Relaxed structures from a DFT study of Fe on Ga's site next to interstitial Li in GaN (P63mc)

They can include metastable forms, forms that only their symmetry keeps from distorting, and reference structures, such as a clean host or a free molecule. Many lattices were held, and may come from another functional. Learned potentials proposed many of the starting structures, and made any amorphous part.

A supercell with the defect (1 Fe, 35 Ga, 1 Li and 36 N atoms, net moment 4 μB), relaxed in r2SCAN:
73
Lattice="-7.9599 2.7574 5.1846 7.9599 -2.7574 5.1846 4.7759 8.2721 5.1846" pbc="T T T"
N 0.006 1.842 1.952
Ga -1.583 0.916 2.585
Ga 1.592 0.924 2.616
N -1.556 0.905 4.537
N 4.78 0.918 4.549
N -3.23 3.648 4.535
N -0.017 3.682 4.537
N 6.376 -1.842 4.554
N 1.598 0.929 4.572
N 3.17 3.664 4.554
Ga 4.787 -0.923 5.184
Ga -3.126 1.774 5.229
Ga 0.005 1.847 5.171
Ga 3.19 1.836 5.187
Ga 6.376 1.847 5.169
Ga -1.619 4.584 5.173
Ga 1.583 4.594 5.182
Ga 4.761 4.592 5.183
Ga 3.167 7.342 5.183
N 4.78 -0.916 7.137
N 3.192 1.833 7.142
N -0.042 1.863 7.118
N 6.392 1.855 7.123
N -1.61 4.59 7.126
N 1.59 4.582 7.135
N 4.771 4.599 7.14
N 7.963 4.603 7.133
N -0.004 7.297 7.115
N 3.179 7.348 7.141
N -3.183 1.832 7.16
N -4.778 4.61 7.162
N 6.372 7.359 7.263
Ga 4.828 0.945 7.729
Ga 1.527 0.978 7.73
Ga 0.02 9.101 7.725
Ga -1.597 0.911 7.795
Ga 7.973 0.921 7.77
Ga -3.191 3.674 7.782
Ga -0.013 3.692 7.778
Ga 3.186 3.676 7.779
Ga 6.37 3.694 7.767
Ga 9.553 3.681 7.772
Ga -1.608 6.423 7.778
Ga 1.6 6.416 7.782
Ga 4.773 6.436 7.803
Ga 7.957 6.432 7.801
Ga -4.772 6.452 7.794
Li 3.078 -0.06 9.129
N 1.614 0.974 9.695
N -0.004 3.681 9.727
N 3.188 3.714 9.73
N 6.35 3.664 9.718
N 9.532 3.669 9.722
N -1.596 6.44 9.726
N 1.59 6.434 9.73
N -3.281 9.14 9.69
N 0.06 9.182 9.69
N 4.779 6.435 9.756
N 7.971 6.421 9.758
Ga 0.025 1.825 10.362
Ga 3.159 1.919 10.417
Ga 1.583 4.607 10.368
Ga 4.78 4.605 10.375
Ga 7.947 4.571 10.352
Ga 3.185 7.342 10.371
Ga -0.005 7.381 10.358
Ga 6.376 7.356 10.374
Fe -1.746 10.019 10.506
N 1.598 4.599 12.321
N 4.779 4.596 12.319
N 3.183 7.359 12.317
N 6.39 7.365 12.344
Ga 4.777 6.437 12.962

A supercell with the defect (1 Fe, 35 Ga, 1 Li and 36 N atoms, net moment 4 μB), relaxed in HSE06:
73
Lattice="-7.9599 2.7574 5.1846 7.9599 -2.7574 5.1846 4.7759 8.2721 5.1846" pbc="T T T"
N 0.007 1.84 1.952
Ga -1.584 0.915 2.585
Ga 1.593 0.923 2.618
N -1.556 0.904 4.538
N 4.78 0.918 4.549
N -3.229 3.648 4.536
N -0.018 3.679 4.537
N 6.376 -1.843 4.555
N 1.598 0.93 4.576
N 3.168 3.662 4.554
Ga 4.787 -0.923 5.183
Ga -3.123 1.773 5.229
Ga 0.003 1.846 5.171
Ga 3.189 1.837 5.187
Ga 6.374 1.849 5.168
Ga -1.617 4.584 5.172
Ga 1.581 4.592 5.181
Ga 4.757 4.593 5.181
Ga 3.164 7.337 5.181
N 4.781 -0.916 7.138
N 3.193 1.834 7.142
N -0.041 1.861 7.12
N 6.392 1.855 7.124
N -1.609 4.589 7.127
N 1.589 4.582 7.136
N 4.772 4.6 7.14
N 7.962 4.604 7.133
N -0.004 7.298 7.117
N 3.178 7.347 7.142
N -3.182 1.831 7.161
N -4.777 4.61 7.162
N 6.372 7.359 7.275
Ga 4.828 0.945 7.727
Ga 1.53 0.979 7.727
Ga 0.021 9.103 7.721
Ga -1.597 0.91 7.795
Ga 7.972 0.92 7.769
Ga -3.19 3.674 7.781
Ga -0.013 3.69 7.777
Ga 3.187 3.678 7.779
Ga 6.37 3.694 7.766
Ga 9.551 3.68 7.772
Ga -1.608 6.423 7.777
Ga 1.599 6.416 7.78
Ga 4.774 6.437 7.805
Ga 7.956 6.433 7.803
Ga -4.773 6.451 7.794
Li 3.086 -0.057 9.129
N 1.617 0.988 9.69
N -0.006 3.684 9.727
N 3.188 3.714 9.731
N 6.349 3.664 9.719
N 9.527 3.667 9.723
N -1.597 6.442 9.727
N 1.591 6.431 9.729
N -3.29 9.134 9.688
N 0.072 9.178 9.686
N 4.778 6.434 9.759
N 7.97 6.421 9.762
Ga 0.023 1.829 10.361
Ga 3.162 1.922 10.416
Ga 1.583 4.606 10.367
Ga 4.78 4.606 10.375
Ga 7.946 4.57 10.352
Ga 3.184 7.341 10.371
Ga -0.001 7.378 10.356
Ga 6.375 7.356 10.374
Fe -1.733 10.03 10.493
N 1.597 4.598 12.321
N 4.778 4.594 12.319
N 3.18 7.359 12.317
N 6.389 7.364 12.346
Ga 4.773 6.435 12.963

A supercell with the defect (1 Fe, 35 Ga, 1 Li and 36 N atoms, net moment 4 μB), relaxed in PBEsol:
73
Lattice="-7.9599 2.7574 5.1846 7.9599 -2.7574 5.1846 4.7759 8.2721 5.1846" pbc="T T T"
N 0.004 1.842 1.953
Ga -1.584 0.916 2.586
Ga 1.592 0.924 2.611
N -1.559 0.904 4.538
N 4.779 0.918 4.548
N -3.229 3.648 4.536
N -0.016 3.682 4.538
N 6.374 -1.841 4.553
N 1.598 0.929 4.568
N 3.173 3.668 4.554
Ga 4.785 -0.923 5.183
Ga -3.129 1.772 5.229
Ga 0.004 1.846 5.17
Ga 3.19 1.839 5.185
Ga 6.375 1.845 5.169
Ga -1.618 4.583 5.174
Ga 1.584 4.594 5.183
Ga 4.767 4.597 5.185
Ga 3.173 7.344 5.185
N 4.779 -0.918 7.137
N 3.19 1.834 7.141
N -0.041 1.862 7.118
N 6.39 1.854 7.124
N -1.609 4.589 7.126
N 1.589 4.583 7.136
N 4.771 4.599 7.14
N 7.963 4.601 7.134
N -0.004 7.298 7.116
N 3.178 7.348 7.142
N -3.183 1.831 7.159
N -4.778 4.611 7.161
N 6.373 7.36 7.248
Ga 4.826 0.944 7.729
Ga 1.528 0.977 7.731
Ga 0.018 9.102 7.727
Ga -1.597 0.911 7.794
Ga 7.972 0.921 7.77
Ga -3.191 3.674 7.781
Ga -0.012 3.691 7.779
Ga 3.186 3.677 7.779
Ga 6.37 3.693 7.768
Ga 9.554 3.68 7.773
Ga -1.607 6.422 7.777
Ga 1.6 6.417 7.783
Ga 4.775 6.437 7.796
Ga 7.957 6.432 7.796
Ga -4.771 6.453 7.794
Li 3.075 -0.063 9.134
N 1.609 0.963 9.702
N -0.004 3.679 9.728
N 3.187 3.713 9.73
N 6.351 3.664 9.719
N 9.536 3.67 9.723
N -1.597 6.438 9.726
N 1.588 6.434 9.731
N -3.264 9.15 9.696
N 0.046 9.183 9.698
N 4.779 6.435 9.752
N 7.969 6.421 9.754
Ga 0.022 1.821 10.365
Ga 3.158 1.918 10.417
Ga 1.581 4.607 10.369
Ga 4.78 4.605 10.374
Ga 7.949 4.571 10.351
Ga 3.185 7.34 10.371
Ga -0.009 7.38 10.361
Ga 6.375 7.356 10.372
Fe -1.741 10.025 10.506
N 1.597 4.599 12.321
N 4.779 4.597 12.319
N 3.184 7.358 12.318
N 6.39 7.365 12.341
Ga 4.78 6.439 12.964

A supercell with the defect (1 Fe, 35 Ga, 1 Li and 36 N atoms, net moment 4 μB), relaxed in RPBE:
73
Lattice="-7.9599 2.7574 5.1846 7.9599 -2.7574 5.1846 4.7759 8.2721 5.1846" pbc="T T T"
N 0.005 1.842 1.953
Ga -1.585 0.916 2.586
Ga 1.593 0.927 2.614
N -1.559 0.904 4.537
N 4.78 0.917 4.549
N -3.23 3.647 4.537
N -0.017 3.683 4.537
N 6.375 -1.841 4.555
N 1.598 0.931 4.572
N 3.172 3.667 4.555
Ga 4.785 -0.923 5.185
Ga -3.13 1.772 5.23
Ga 0.003 1.847 5.169
Ga 3.19 1.838 5.188
Ga 6.375 1.845 5.169
Ga -1.62 4.583 5.173
Ga 1.584 4.594 5.182
Ga 4.766 4.597 5.184
Ga 3.172 7.343 5.184
N 4.777 -0.917 7.14
N 3.191 1.832 7.144
N -0.046 1.864 7.117
N 6.394 1.856 7.123
N -1.61 4.589 7.126
N 1.59 4.581 7.136
N 4.771 4.6 7.14
N 7.964 4.602 7.134
N -0.004 7.292 7.114
N 3.179 7.348 7.141
N -3.184 1.831 7.161
N -4.777 4.612 7.162
N 6.376 7.362 7.257
Ga 4.83 0.946 7.73
Ga 1.524 0.98 7.729
Ga 0.018 9.096 7.725
Ga -1.598 0.91 7.796
Ga 7.974 0.922 7.77
Ga -3.191 3.674 7.782
Ga -0.013 3.692 7.78
Ga 3.187 3.676 7.779
Ga 6.371 3.695 7.767
Ga 9.556 3.68 7.773
Ga -1.609 6.421 7.778
Ga 1.601 6.415 7.783
Ga 4.776 6.438 7.798
Ga 7.958 6.431 7.799
Ga -4.77 6.454 7.795
Li 3.077 -0.062 9.116
N 1.609 0.963 9.7
N -0.004 3.679 9.729
N 3.187 3.713 9.729
N 6.349 3.663 9.718
N 9.535 3.669 9.723
N -1.597 6.438 9.726
N 1.587 6.434 9.731
N -3.27 9.147 9.689
N 0.046 9.183 9.696
N 4.78 6.436 9.753
N 7.97 6.42 9.758
Ga 0.023 1.821 10.365
Ga 3.158 1.917 10.418
Ga 1.581 4.606 10.369
Ga 4.78 4.605 10.374
Ga 7.948 4.569 10.35
Ga 3.184 7.341 10.37
Ga -0.009 7.38 10.36
Ga 6.376 7.357 10.373
Fe -1.741 10.025 10.506
N 1.599 4.599 12.321
N 4.78 4.598 12.318
N 3.184 7.359 12.316
N 6.393 7.367 12.343
Ga 4.782 6.441 12.96
